Within r²SCAN with HSE06 band edges, a F dopant on an O site in Al1 La3 O6 (space group Cmc2₁) (site 8b at 0.16 0.01 0.27, in the growth that favours it most) (remark: further charges may be stable) is found to have a formation energy with Fermi level in mid gap of -0.82 eV. A N dopant on an O site in TiO₂-B (site 4i at 0.26 0 0.15, in the growth that favours it most) was studied in r²SCAN with HSE06 band edges, where its formation energy with Fermi level at valence band top (charge +3) equals -2.15 eV, its formation energy with Fermi level at valence band top (charge +2) equals -0.93 eV, its formation energy with Fermi level at valence band top (charge 0) equals 2.73 eV and its formation energy with Fermi level at valence band top (charge -1) equals 4.26 eV. Within DFT (r2SCAN), Ca1 Ga2 N2 Sr1 (110) (space group P4mm) (Ca1 Ga2 N2 Sr1 termination above Ca1 Ga2 N2 Sr1) is found to have a work function of 3.05 eV. Within DFT (r2SCAN), the (100) surface of gamma-Nb4N3 (space group I4/mmm) (ending in Nb4N3 over Nb4N3) is found to have a surface energy of 1.76 J/m². Within DD-RSH-CAM, the Cl vacancy in Al1 Cl6 I1 (space group P2₁) (site 2a at 0.2 0.04 0.32) (remark: further charges may be stable) is found to have a transition level above valence band (+1/-1) of 2.18 eV and a transition level below conduction band (+1/-1) of 2.83 eV. The (001) surface of PuPd (space group Pnma) (ending in PuPd over PuPd) was studied in DFT (r2SCAN), where its tensile surface stress averaged over directions equals 0.7 N/m. Within r²SCAN with HSE06 band edges, interstitial O in Ba5Ta4O15 (space group P-3m1) is found to have an emission width at 300 K (electron capture at charge +1) of 0.77 eV. Within hybrid DFT (HSE06), O7 Sr3 Zr2 (110) (space group I4/mmm) (half a plane of O termination above Sr₃Zr₂O₃, from the bulk band edges) is found to have an ionization potential of 6.53 eV. The (110) surface of KHoW2O8 (space group C2/c) (ending in O over 2 O) was studied in DFT (r2SCAN) (remark: 4f levels left out), where its computed gap at face equals 3.68 eV. Within hybrid DFT (HSE06), B1 MgO (100) (MgO termination above MgO, from the bulk band edges) is found to have an electron affinity of -0.44 eV. In experiments on MgO (Fm-3m), the electron affinity is 1 eV. The O vacancy adjacent to the Si vacancy in Hf1 O4 Si1 (space group I4₁/amd) was studied in hybrid DFT (HSE06) (remark: v_O–v_Si can rearrange into a lower defect; v_Si(-4) may not be converged; v_Si can rearrange into a lower defect), where its binding energy (positive if they attract) (Fermi level at mid-gap) equals 5.33 eV. Within hybrid DFT (HSE06), interstitial Ti (Tiᵢ) diffusion in zinc-blende InP (doubly positive, unpaired electrons: 2) is found to have a migration barrier (in all three dimensions) of 1.11 eV. Within r²SCAN+U, the (001) surface of MgFeAlO4 (space group P4122) (ending in half a plane of Mg over O) is found to have a moment within spheres of topmost atoms (Fe) of 3.87 μB. Sn at infinite dilution in mitrofanovite Pt₃Te₄ was studied in r²SCAN+rVV10 (remark: it replaces Te; with a chemical potential of -0.65 eV for the replaced atom), where its heat of solution from its element equals -0.42 eV. Within DFT (r2SCAN), cementite-type Co₃C (031) (C termination above 2 Co) is found to have a surface energy of 1.98 J/m². Within r²SCAN with HSE06 band edges, an As antisite on the P site in CuAu-ordered Ga₂AsP (in the growth that favours it most) is found to have a formation energy with Fermi level in mid gap of 0.02 eV. Within r²SCAN+rVV10, electron self-trapping in N2 O6 Pd1 (space group P2₁/c) is found to have a trapping energy of 0.65 eV, a level below conduction band of 1.26 eV, a distortion energy of 0.61 eV and a hopping barrier of 0.24 eV. Within DFT (r2SCAN), Al3 Ca1 La1 O7 (101̄) (space group P2₁) (O termination above CaAlO) is found to have a computed gap at face of 4.16 eV. A F dopant on an O site in cubic CeO₂ was studied in DD-RSH-CAM (remark: further charges may be stable), where its zero phonon line (hole capture at charge 0) equals 3.34 eV, its relaxation energy (hole capture at charge 0) equals 1.03 eV, its mean phonon energy (hole capture at charge 0) equals 64 meV, its lower bound on the Huang Rhys factor (hole capture at charge 0) equals 16.0, its classical barrier to nonradiative capture (hole capture at charge 0) equals 1.30 eV and its emission peak if radiative (hole capture at charge 0) equals 2.32 eV. A Li dopant on a Ca site in B1 Ca1 Ga1 O4 (space group Ccc2) (in the growth that favours it most) was studied in r²SCAN with HSE06 band edges, where its formation energy with Fermi level in mid gap equals 1.47 eV. Within r²SCAN with HSE06 band edges, Mg on W's site in wolframite-type MgWO4 (space group P2/c) is found to have a unpaired electrons (charge +4) of 0.00, a unpaired electrons (charge +3) of 1, a unpaired electrons (charge +1) of 1, a unpaired electrons (charge 0) of 0.00, a unpaired electrons (charge -1) of 1 and a unpaired electrons (charge -2) of 2. F1 O1 Y1 (111) (space group P2₁/c) (F termination above O, from the bulk band edges) was studied in hybrid DFT (HSE06), where its ionization potential equals 7.34 eV. diamond cubic Si (110) (space group Fd3̄m) (Si termination above Si, from the bulk band edges) was studied in hybrid DFT (HSE06), where its electron affinity equals 4.34 eV. When Si (diamond, Fd-3m) is measured, the electron affinity is 4.05 eV (300 K). Cd1 N2 Si1 (101) (space group I4̄2d) (half a plane of N termination above Cd) was studied in DFT (r2SCAN), where its surface energy equals 2.03 J/m².